Computed values

r²SCAN predicts that In3CuBa [I4mm] has a square root of the mean-square Fermi velocity of 0.87 ×10⁶ m/s, a logarithmic moment ω_ln of the Eliashberg function of 9.5 meV, a coupling-weighted RMS phonon energy of 11 meV, a λ⟨(ħω)²⟩ of 48 meV², an energy below which phonons contribute 50% of the EPC constant λ of 9.9 meV and a phonon cutoff energy of 21 meV.
r²SCAN+U gives the Ti 2p3/2 core level of CaTi2O4 [Cmcm] a binding energy relative to the valence band maximum of 457.15 eV.
r²SCAN+U gives VMgO3 [Cmcm] (absolute temperature 600 K) a lattice contribution to the thermal conductivity of 5.6 W/m-K, an isotopically pure κ_ph of 5.6 W/m-K, a κ_ph with boundary scattering for 100 nm grains of 4.3 W/m-K, a thermal diffusivity of the lattice of 2.1 mm²/s, an isochoric heat capacity per unit volume of 2.70 MJ/(m³ K) and a mode-heat-capacity-weighted average anharmonic linewidth as a percentage of frequency of 4.1.
r²SCAN+SOC predicts that holes in Sc2CaTe4 [P2/m] (remark: The undoped crystal's own electrons and holes change the coefficient by 10 μV/K or more up to 10¹⁸ per cm³ at 300 K, up to 10¹⁹ at 600 K and up to 10²⁰ at 900 K, and the second set's often at heavier doping and lower temperature too. Those values hang on the gap, and on giving electrons and holes the same relaxation time. r2SCAN usually makes a gap too narrow. HSE06 gives these bands a gap of 0.54 eV) has a thermoelectric power at 300 K and a carrier density of 1e+18 cm⁻³ of 311 μV/K, a thermoelectric power at 300 K and a carrier density of 1e+19 cm⁻³ of 155 μV/K and a thermoelectric power at 300 K and a carrier density of 1e+20 cm⁻³ of 59 μV/K.
r²SCAN predicts that Al2SrSb2O7 [R32] has a piezoelectric stress coefficient e_33 maximized over crystal orientation of 0.18 C/m², a highest longitudinal piezoelectric charge constant d of 2.7 pC/N, a highest shear-mode piezoelectric charge coefficient of 5.6 pC/N, an absolute hydrostatic piezoelectric constant d_h of 0.0 pC/N, a highest longitudinal piezoelectric coefficient g of 33.8 mV m/N and a largest electromechanical coupling k_t² of 0.3 %.
r²SCAN+SOC predicts that holes in KBN2H6 [P21] (remark: The holes are so heavy that they may hop rather than move in bands, which the calculation assumes) has a thermoelectric power at 300 K and a carrier density of 1e+18 cm⁻³ of 772 μV/K, a thermoelectric power at 300 K and a carrier density of 1e+19 cm⁻³ of 574 μV/K, a thermoelectric power at 300 K and a carrier density of 1e+20 cm⁻³ of 376 μV/K and a thermoelectric power at 300 K and a carrier density of 1e+21 cm⁻³ of 185 μV/K.
r²SCAN gives SrZnOS (strontium zinc oxysulfide) [Cmc21] (absolute temperature 300 K) a lattice contribution to the thermal conductivity along a within one grain of size 100 nm of 4.0 W/m-K, a lattice thermal conductivity κ_L of an individual 100 nm crystallite along the b axis of 2.5 W/m-K and a single-grain lattice thermal conductivity κ_l (c axis, 100 nm grain) of 4.3 W/m-K.
HSE06+SOC predicts that electron carriers in Zn2Cd2TeSe3 [C2] has a thermoelectric power at 900 K and a carrier density of 1e+18 cm⁻³ of -372 μV/K, a thermoelectric power at 900 K and a carrier density of 1e+19 cm⁻³ of -187 μV/K and a thermoelectric power at 900 K and a carrier density of 1e+20 cm⁻³ of -64 μV/K.
HSE06+SOC predicts that holes in Nb2CaO4 [Pbcm] has a highest power factor normalised by the relaxation time at 300 K of 3.4 ×10¹⁰ W/(m K² s), a highest power factor normalised by the relaxation time at 600 K of 9.2 ×10¹⁰ W/(m K² s) and a highest power factor normalised by the relaxation time at 900 K of 17 ×10¹⁰ W/(m K² s).
HSE06+SOC predicts that electrons in Bi2SiO5 [Cmc21] has a thermoelectric power at 900 K and a carrier density of 1e+18 cm⁻³ of -610 μV/K, a thermoelectric power at 900 K and a carrier density of 1e+19 cm⁻³ of -412 μV/K, a thermoelectric power at 900 K and a carrier density of 1e+20 cm⁻³ of -218 μV/K and a thermoelectric power at 900 K and a carrier density of 1e+21 cm⁻³ of -52 μV/K.
r²SCAN+rVV10 gives Ga2Mg2Se4S [P-3m1] (absolute temperature 600 K) a heat-carrier mean free path (median) of 14 nm, a median speed of heat-carrying phonons of 2.2 km/s and a τ_median of heat-conducting phonons of 6.1 ps.
r²SCAN+U predicts that GdTiO3 [Pnma] has a mean linear CTE at 300 K of 8.8 ppm/K, a mean coefficient of linear thermal expansion from 300 to 1000 K of 10.1 ppm/K, a full-QHA average linear expansion coefficient α at 300 K of 9.2 ppm/K, a Gruneisen constant at 300 K of 1.72, a thermal pressure slope α_V·K_T at 300 K of 4.8 MPa/K and a zero-point lattice expansion ΔV/V of 0.71 % of volume.
r²SCAN predicts that CaTi2WO8 [C2/m] has a hole Fröhlich parameter α_h of 3.84, a binding energy E_pol of a hole polaron of 288 meV, a hole polaron effective mass of 5.2 m0 and an average LO phonon energy of 71 meV.
r²SCAN predicts that ScBaSe2F [P4/mmm] has a highest longitudinal-optic (LO) polar mode frequency of 438 1/cm.
r²SCAN gives KGe3TaO9 [P-6c2] a vibrational free energy at 50 K of 72 meV per atom, a vibrational free energy at 100 K of 69 meV per atom, a vibrational free energy at 200 K of 58 meV per atom, a vibrational free energy at 298 K of 39 meV per atom, a vibrational free energy at 600 K of -53 meV per atom and a vibrational free energy at 1000 K of -229 meV per atom.
r²SCAN predicts that andalusite-type Al2GeO5 has a wavenumber of the most intense infrared band of 550 1/cm, an integrated molar absorption coefficient of the strongest IR band of 977 km/mol, a sum of IR intensities of 5664 km/mol and a highest longitudinal-optic (LO) polar mode frequency of 937 1/cm.